Calculated properties

Within r2SCAN, monoclinic Ca8Pd2Ag (Cm) is found to have an ωp of 2.63 eV, a root-mean-square Fermi velocity of 3.50 ×10⁵ m/s, an electrical resistivity times electron MFP of 27.1 ×10⁻¹⁶ Ω m², a lowest free-carrier plasma energy of 2.54 eV, a maximum Drude plasma frequency of 2.73 eV and a resistivity × MFP along the best axis of 25.4 ×10⁻¹⁶ Ω m².

Within r2SCAN, tetragonal FePd9Sb2 (P4/mmm) is found to have an ωp of 2.46 eV, a root-mean-square Fermi velocity of 2.87 ×10⁵ m/s, an electrical resistivity times electron MFP of 26.6 ×10⁻¹⁶ Ω m², a lowest free-carrier plasma energy of 2.35 eV, a maximum Drude plasma frequency of 2.51 eV and a resistivity × MFP along the best axis of 26.0 ×10⁻¹⁶ Ω m².